Calculated properties

crystal  symmetry  functional  remark  formation energy referenced to the R3 phases of BaLa2HfO6 and BaSc2HfO6 [meV per atom]
BaLaScHfO6  R3  r²SCAN0  doubtful: it includes the strain energy of another functional's geometry  -15.07